With DFT (LDA), we obtain for rhombohedral In2Ga5As7 in R3m, No. 160 ((0001) biaxial strain, ε = +2%) a total energy per atom referenced to zero strain of 8.301 meV per atom and a mean biaxial stress (tension positive) of 2.695 GPa. Calculations on tetragonal Ge2SiN4 in I-42d, No. 122 (uniaxial [100] strain of -1.5%) with DFT-PBE yield a total energy per atom referenced to zero strain of 1.460 meV per atom and a uniaxial tensile stress (negative in compression) of -2.726 GPa. Calculations on monoclinic In2Ga3AlAs6 in Cm, No. 8 ((001) biaxial strain, ε = +1.5%) with MACE-MPA-0 (machine-learned potential) yield a total energy per atom referenced to zero strain of 3.253 meV per atom and a mean biaxial stress (tension positive) of 1.330 GPa. With DFT-PBEsol, we obtain for orthorhombic BaCaTi2O6 in Imm2, No. 44 ((001) biaxial strain, ε = -2%) a total energy per atom referenced to zero strain of 11.63 meV per atom and a mean biaxial stress (tension positive) of -7.532 GPa. Calculations on trigonal Al6As5Sb in P3m1, No. 156 ((0001) biaxial strain, ε = +0.5%) with PET-MAD-S 1.6 (machine-learned potential) yield a total energy per atom referenced to zero strain of 0.486 meV per atom and a mean biaxial stress (tension positive) of 0.674 GPa. With rigid-ion Morse (force field), we obtain for monoclinic MgZn5O6 in Cm, No. 8 ((001) biaxial strain, ε = +1.6%) a total energy per atom referenced to zero strain of 3.000 meV per atom and a mean biaxial stress (tension positive) of 2.539 GPa. With EAM (force field), we obtain for orthorhombic Ti2W5 in Fmmm, No. 69 (uniaxial [100] strain of +1%) a total energy per atom referenced to zero strain of 1.437 meV per atom and a uniaxial tensile stress (negative in compression) of 2.813 GPa. Calculations on tetragonal Ba2F2ClI in P4mm, No. 99 (+1% [110] uniaxial strain, lateral dimensions fixed) with DFT-PBEsol yield a total energy per atom referenced to zero strain of 0.478 meV per atom and a uniaxial tensile stress (negative in compression) of 0.579 GPa. With GFN1-xTB (tight binding), we obtain for orthorhombic In2Ga2AlN5 in C222_1, No. 20 (uniaxial [010] strain of +0.5%) a total energy per atom referenced to zero strain of 0.090 meV per atom and a uniaxial tensile stress (negative in compression) of 0.381 GPa. Calculations on cubic barium titanate in Pm-3m, No. 221 (under biaxial strain of +2.4% in the (111) plane, other dimensions fixed) with PET-OMat-S (machine-learned potential) yield a total energy per atom referenced to zero strain of 17.74 meV per atom and a mean biaxial stress (tension positive) of 8.547 GPa. With PBE+D3(BJ), we obtain for trigonal NbWMo2S8 in P3m1, No. 156 ((0001) biaxial strain, ε = +1.5%) a total energy per atom referenced to zero strain of 6.285 meV per atom and a mean biaxial stress (tension positive) of 3.929 GPa. Calculations on 4H-silver in P6_3/mmc, No. 194 (+1.5% [1-100] uniaxial strain, lateral dimensions fixed) with EAM (force field) yield a total energy per atom referenced to zero strain of 1.704 meV per atom and a uniaxial tensile stress (negative in compression) of 2.100 GPa.